- N₇Sc₄Y₃ (R3m, rhombohedral): DFT-r2SCAN length of lattice vector a 3.306 angstrom, unit-cell parameter c 56.66 angstrom, D_calc 5.059 g/cm^3, average distance from each atom to its closest neighbor 2.324 angstrom
- CrMn₃O₈ (C2/m, monoclinic), ε_[001] = +1.6%, uniaxial: DFT-PBE length of lattice vector a 8.765 angstrom, b lattice parameter 5.759 angstrom, unit-cell parameter c 4.502 angstrom, D_calc 5.039 g/cm^3, average distance from each atom to its closest neighbor 1.893 angstrom, minimum distance from Cr to its nearest neighbors 1.901 angstrom
- CuGaSb₂Te₅ (P3m1, trigonal): PBE+D3(BJ) length of lattice vector a 4.127 angstrom, unit-cell parameter c 16.33 angstrom, D_calc 6.998 g/cm^3, average distance from each atom to its closest neighbor 2.887 angstrom, minimum distance from Te to its nearest neighbors 2.748 angstrom, maximum first-shell Te–neighbour separation r_max 3.133 angstrom
- Ba₂O₆TiZr (Pmm2, orthorhombic), +0.5% (010) biaxial strain: DFT-PBE length of lattice vector a 4.160 angstrom, b lattice parameter 8.153 angstrom, unit-cell parameter c 4.236 angstrom, D_calc 5.892 g/cm^3, average distance from each atom to its closest neighbor 2.154 angstrom, minimum distance from Ti to its nearest neighbors 1.814 angstrom